First-principles data

[r2SCAN] LiGaH4 in Cmcm: mass that it can give off as H2 = 5.00 %